Calculated properties

[RPBE ΔSCF on r2SCAN+rVV10 geometries] NiSi(010) (clean surface, Pnma indexing, b = shortest axis), surface Ni atom (bonded to 5 Si, and to I and Ti of the adsorbate; level with the adsorbate-free surface's top heavy atom) beside intact adsorbed TiI4, areal coverage of 0.89 per square nanometer (remark: its lab check passed, but had no case like this; the thin slab distorts; the surface is metastable, as it has a lower form; partly dissociated, with a bond stretched by over 18%; its calibration, in a metal, may not carry over; at best metastable, as a reacted form is lower): E_B(Ni 2p3/2) (E_F = 0, calibrated to one experimental line) = 852.71 eV
[PBEsol] otherwise H-covered Si(001)-2×1, band of the rock of SiH3 bonded to Si (2 modes per cell) at the reacting site after the step SiH3CH3(g) → SiH3* + CH3* (at the two atoms of one dimer (bare Si and bare Si)), 2.4 nm² cell (remark: not checked against measurements; the product may have lower forms): infrared intensity per cell for polarization perpendicular to the surface = 0.6 km/mol
[r2SCAN molecular dynamics] aminated monoclinic HfO2(001), with 3.8 bridging NH2 and 3.8 bridging OH per nm², recoil ejection of H from the surface, kick along the outward normal to the H atom, which has 1 H-N bond to the surface and is outermost, 1.06 nm² cell at 0 K (remark: not checked against measurements): estimated outward translational energy of the desorbed H atom after a recoil of 5.673 eV = 0.20 eV, estimated outward translational energy of the desorbed H atom after a recoil of 7.423 eV = 2.07 eV
[RPBE] diffusion of the pair of substitutional Mn and a vacancy on Al sites along the (211) twin boundary in θ-CuAl2 (remark: not checked against measurements): segregation energy relative to the same defect in bulk CuAl2 (negative = favourable) = -0.56 eV
[binary-encounter-Bethe (BEB) theory on G0W0 levels//ωB97X-D3(BJ)] gaseous VCl3(OEt), name: trichloro(ethoxo)vanadium (remark: not checked against measurements): electron collisional ionisation rate coefficient in a Maxwellian plasma with kT_e = 2 eV = 3.4e-16 m³/s, electron collisional ionisation rate coefficient in a Maxwellian plasma with kT_e = 3 eV = 3.3e-15 m³/s, electron collisional ionisation rate coefficient in a Maxwellian plasma with kT_e = 5 eV = 2.5e-14 m³/s, electron collisional ionisation rate coefficient in a Maxwellian plasma with kT_e = 10 eV = 1.4e-13 m³/s
[binary-encounter-Bethe (BEB) theory on G0W0 levels//ωB97X-D3(BJ)] gaseous Si(iPr)F3, name: trifluoro(isopropyl)silane (remark: this method missed its lab check): peak electron-impact total ionization cross section (TICS) = 13.7 Å²
[HSE06-D3(BJ)//r2SCAN+rVV10 with a CCSD(T) cluster correction] α-cristobalite SiO2(101) at a surface fluorine density of 4.9 nm⁻², ligand transfer F* + CCl4 → Cl* + CFCl3, which hands Cl to a top Si atom (originally bonded to 3 O and 1 F), 1.63 nm² supercell (remark: r2SCAN+rVV10 missed its lab check on barriers; the saddle may be that of another motion): E(TS) − E(adsorbed state) = 2.80 eV, transition-state energy vs. reactants at infinite separation = 2.44 eV, reverse activation barrier relative to the adsorbed products = 2.36 eV, maximum energy climb along the path through desorption, from any state to a later one = 2.80 eV
[HSE06] 3C-SiC in F-43m, Cu on Si's site, 3C polytype, charge 0, spin 3/2, about Td symmetry, nucleus: Cu with 4 C at 2.01 Å, part of the defect and with the most spin (remark: transition-metal guests' couplings missed their lab check; the orbital term is left out, and may be large): axial hyperfine parameter b of copper-63 (A∥ = a_iso + 2b) = 0.00 MHz
[harmonic transition-state theory on r2SCAN+rVV10//rev-vdW-DF2] Ti(C6H6)2(a) → Ti(C6H6)(a) + C6H6(a), Ti5Si3(0001), Si/Ti termination (remark: the same calculation in rev-vdW-DF2 missed its lab check on barriers; run without spin, with rev-vdW-DF2's change with spin added): log10 of the forward rate coefficient in s⁻¹ at 200 °C = 5.9, log10 of the forward rate coefficient in s⁻¹ at 300 °C = 7.2, log10 of the forward rate coefficient in s⁻¹ at 400 °C = 8.1, log10 of the reactive sticking probability at 300 °C = 0.0
[r2SCAN ΔSCF] a-InGaZnO (In:Ga:Zn = 3:1:2), O atom (of those within 4 Å) whose 1s level changes most at an O vacancy holding one H (charge +1) (remark: not checked against measurements; a learned potential made the glass; without the cell's charged background, about 0.2 eV higher per unit of positive charge; some sites aren't minima in HSE06; some sites include a lasting rearrangement of the glass): mean O 1s core-level binding-energy shift over 21 sites (relative to the O mean in the defect-free film) = 0.01 eV, O 1s chemical shift with respect to the average O 1s binding energy in the defect-free film, lowest of 21 sites = -0.83 eV, XPS binding-energy shift of O 1s from the oxygen average in the defect-free film (highest value among 21 sites) = 0.71 eV
[r2SCAN on r2SCAN+rVV10 geometries] borosilicate glass (Si30B8O72 model, Si:B = 15:4), reaction Si-O + NH3 → Si-NH2 + H-O of one molecule with one Si-O bond, for one reaction site picked to give a low-energy transition state, where O joining 1 B and 1 Si at 126° is displaced from Si bonded to 4 O, breaking a 1.62 Å bond (remark: not checked against measurements; the glass is a bond-switching model): relative energy ΔE of the reactant complex (free gas + empty glass = 0) = -0.03 eV
[r2SCAN+rVV10//rev-vdW-DF2] H2O* dissociation to OH* + H* on PF3/Ir(111) with 2.9 PF3 species/nm², supercell area of 1.03 nm² (remark: the same calculation in rev-vdW-DF2 missed its lab check on clean surfaces' barriers): activation energy (E_a) relative to the adsorbed reactant state = 0.85 eV, activation energy of the reverse reaction from the separately adsorbed products = 0.67 eV, ΔΔE_TS (covered − clean, each vs. gas phase) = 0.00 eV
[ωB97M-V//r2SCAN+rVV10] periodic bulk crystal of CoCl2 in R-3m, etch reaction CoCl2(s) + Hdmae(g) → CoCl(dmae)(g) + HCl(g) (dmae = 2-dimethylaminoethoxide) (remark: only r2SCAN+rVV10 has a lab check's verdict; its electronic state is in doubt): energy change of the overall reaction per etched atom = 2.34 eV
[PBEsol ΔSCF on r2SCAN geometries] orthorhombic Hf0.5Zr0.5O2 between W(001) electrodes, W atom (bonded to 1 H at 1.85 Å and 10 W at 2.74 to 3.23 Å; bonded to the added H; 3.1 Å into the electrode from the electrode's outer plane that the polarization points away from) at interstitial H (3.0 Å into the electrode from the electrode's outer plane that the polarization points towards) in a stack (remark: atoms' shifts narrowly missed their lab check; one small model of the interface): W 4f7/2 core-electron binding energy (CEBE) from the Fermi level, with one-line calibration to experiment = 31.18 eV, W 4f CLS vs. the average BE in the defect-free electrode interior = 0.14 eV, initial-state component of the W 4f binding-energy shift, referenced to the average peak position inside the electrode in the defect-free structure = 0.17 eV, W 4f final-state shift vs. the mean peak position in the electrode interior in the absence of the defect = -0.03 eV
[LAK on r2SCAN geometries] a-InGaZnO (In:Ga:Zn = 3:2:1), In atom (bonded to 5 O; 2.99 Å from the defect) at interstitial H (charge +1; as a hydroxyl; nearest metals Ga at 2.2 Å, Ga at 2.4 Å, Zn at 2.5 Å, In at 3.0 Å and In at 3.0 Å) (remark: such values missed their lab check, which had only other elements; a learned potential made the glass): C_Q(¹¹⁵In) = 254 MHz
[HSE06] cubic diamond (C), Be_C-Ge_C, energetically preferred configuration in each charge state (remark: the pair may not be bound): (-1/-2) charge transition level above the VBM at -1.5% hydrostatic volume change = 4.400 eV, (-1/-2) charge transition level above the VBM at +1.5% hydrostatic volume change = 4.296 eV, E_v-referenced -1/-2 charge-state transition energy at -2% biaxial strain in the (001) plane, most favourable orientation = 4.347 eV, E_v-referenced -1/-2 charge-state transition energy at +2% biaxial strain in the (001) plane, most favourable orientation = 3.992 eV, Fermi level above E_V at which the stable charge state changes between -1 and -2, for the lowest-energy defect orientation at -1% strain under uniaxial stress along [110] = 4.390 eV, Fermi level above E_V at which the stable charge state changes between -1 and -2, for the lowest-energy defect orientation at +1% strain under uniaxial stress along [110] = 4.312 eV
[transition-state theory with Eckart tunneling on PW6B95-D3(BJ)//ωB97X-D3(BJ)] gas-phase F/N(CH3)2 exchange between MoF5 and Al(N(CH3)2)3 yielding Mo(N(CH3)2)F4 and Al(N(CH3)2)2F (remark: not checked against measurements; in ωB97M-V at 300 °C it's limited by collisions, so only an upper bound; a lower saddle may exist; overstated, as the saddle lies below the reactants; the pair may be trapped as a complex): log10 of the bimolecular rate constant in cm³/(molecule·s) at 100 °C (high-pressure limit) = -9.6, log10 of the bimolecular rate constant in cm³/(molecule·s) at 200 °C (high-pressure limit) = -9.6, log10 of the bimolecular rate constant in cm³/(molecule·s) at 300 °C (high-pressure limit) = -9.5, log10 of the bimolecular rate constant in cm³/(molecule·s) at 400 °C (high-pressure limit) = -9.5
[PBEsol] zinc-blende ZnS, Ag_i, at the global minimum of its migration energy profile (remark: a rival form or path lies close; not checked against measurements): principal value of the isotropic elastic dipole tensor, P, for q = +1 and E_F = E_VBM (positive = expansive) = 9.5 eV
[PBEsol] amorphous Ta60Al15C25 (a-Ta60Al15C25), structure obtained by quenching the liquid (remark: a learned potential made the glass): dens. = 13.1 g/cm3
[a mean-field microkinetic model on optB88-vdW//rev-vdW-DF2 (worse than guessing on published processes)] thermal ALD of CuAl on Al/Cu-terminated η2-CuAl(001) (axes b < c < a) from Cu(hfac)(vtms), then Al(N(CH3)2)3, then H2, doses: 10 Pa for 2 s then 100 Pa for 10 s then 100 Pa for 10 s, with 5 s purges, hfac: hexafluoroacetylacetonate, vtms: vinyltrimethylsilane, SiC5H12 (remark: this model missed its lab check; the precursor already loosens a ligand as it lands; the model has no sink for the precursor's carbon, so any that stays limits growth; saturation is unsure, as dense layers rebuild the surface; no growth of CuAl, with solid C favoured; that may be false, as this functional puts deposition too far uphill; the co-reactant alone keeps depositing its own metal; not yet steady): net Al deposition per ALD cycle at 300 °C = 0.084 atoms/nm², net Cu deposition per ALD cycle at 300 °C = 0.085 atoms/nm²
[HSE06 on r2SCAN geometries] amorphous In-Zn oxide (In:Zn = 1:5), Zn atom (bonded to 4 O at 1.95 to 2.06 Å), defect-free, quenched sample 6 (remark: such values missed their lab check; a learned potential made the glass): ⁶⁷Zn quadrupole coupling constant (C_Q) = 22.2 MHz
[ωB97M-V/SMD//B3LYP-D4] Si-O bond breaking by acid hydrolysis (H3O⁺, aqueous) in the SiH2(GeH3)-OH cluster model of SiGe, plus 3 explicit H2O, etchant conc. 1 M, proceeding associatively (remark: this method missed its lab check; in ωB97M-V/SMD it lies below a neighboring minimum, so is no barrier from that side; probably too high, as the hydronium must stay beside the bond): relative Gibbs energy of TS1 (Si-O bond forming and H transfer, 25 °C, separated reactants taken as zero) = 43.7 kJ/mol, ΔG_TS2 (Si-O breaking + H transfer, T = 25 °C, relative to the free reactants) = 45.9 kJ/mol
[r²SCAN] HfZrO4 in Pc, Y_Zr-V_O, at an O site coordinated by 1 Hf and 2 Zr (mean distance 2.11 Å), magnetic moment 1 μB in charge state -2 and 0 μB in charge state -3 (remark: one charge is never the lowest (negative U); the pair isn't bound at some charges; such barriers missed their lab check, and real ones can be far lower): classical electron trapping barrier from configuration-coordinate potential energy curves, defect charge -2 before capture = 0.18 eV, ΔE_b for e⁻ capture (Marcus), initial charge state -2 = 0.17 eV
[r2SCAN-D4//ωB97X-D3(BJ)] bimolecular gas-phase addition step HF + WOCl4 → W(OH)Cl4F (remark: not checked against measurements): ΔH_rxn at 298 K = -23.6 kJ/mol
[HSE06 on r2SCAN geometries] La atom inserted into amorphous MgSiO3, charge state 0, averaged over the lowest-energy site in each cell (remark: not checked against measurements; a learned potential made the glass; charge or spin leaves the guest in some cells; an electronic state is unsure; the glass settled further in some cells): solution energy (atomic La reference) = -3.64 eV
[HSE06 on r2SCAN geometries] a-InZnO (In:Zn = 1:3), In atom (bonded to 6 O at 2.08 to 2.34 Å), defect-free quenched configuration #5 (remark: such values missed their lab check, which had only other elements; a learned potential made the glass): C_Q(¹¹⁵In) = -229 MHz
[r2SCAN+rVV10//rev-vdW-DF2] CO2 adsorbed on Ru(10-15) with an O precoverage of 14.8 nm⁻², supercell area of 1.35 nm² (remark: the same calculation in rev-vdW-DF2 missed its lab check on clean surfaces; the search may have missed a lower arrangement of the layer): adsorbate binding energy (negative = attractive) = -0.45 eV
[rev-vdW-DF2] a-InGaZnO4 (6.9 OH/nm²), band of the Si-O stretch of OH bonded to Si (mixed with the bend of OH bonded to two Zn; one mode per cell) at the reacting site after the step O-SiH2(NEt2)* + H2O → O-SiH2(OH)* + HNEt2 (earlier: SiH2(NEt2)2 binds at O-H and loses NEt2 as HNEt2), 1.2 nm² surface cell (remark: one small patch, and a learned potential made the glass; the product may have lower forms): ⟨d⟩ of the stretching bonds = 1.644 Å
[r2SCAN on HSE06 geometries] zinc-blende GaAs in F-43m, Ga on As's site next to Zn on Ga's site, charge 0, spin 1/2, about Cs symmetry, nucleus: As with 4 Ga at 2.45 to 2.46 Å, 8.03 Å from the atom with the most spin, mean of 2 alike (remark: probably depends on the cell's size; rough, as it's sensitive to the k-mesh): arsenic-75 quadrupolar coupling constant C_Q = -7.63 MHz
[optB88-vdW//rev-vdW-DF2] formation of NH2* and H* from NH3* on the Rh(211) slab with Cp preadsorbed at a surface density of 1.7 nm⁻², supercell area of 1.78 nm² (remark: the same calculation in rev-vdW-DF2 missed its lab check on clean surfaces' barriers; the search may have missed a lower arrangement of the layer; the clean surface's cell may differ in width): ΔΔE_TS (covered − clean, each vs. gas phase) = 0.16 eV
[r2SCAN on HSE06 geometries] alpha-Al2O3 in R-3c, C on Al's site next to Mg on Al's site, charge -1, spin 1/2, about C1 symmetry: net unpaired spin on all aluminum atoms combined = 0.04 electrons, net unpaired spin on all carbon atoms combined = 0.72 electrons, net unpaired spin on all magnesium atoms combined = 0.00 electrons, net unpaired spin on all oxygen atoms combined = 0.23 electrons
[DD-PBE0] F_O defect in a-In-Ga-Zn-O with a cation ratio of In:Ga:Zn = 2:1:1, original O-site coordination: 1 Zn + 3 In at 1.94, 2.12, 2.14 and 2.19 Å, respectively (remark: a learned potential made the glass; not checked against measurements; one site in one model): Fermi level, counted upwards from the conduction band minimum, at which the ion takes two electrons and parts into a neutral O vacancy and a distant ion (charge +1) = 0.29 eV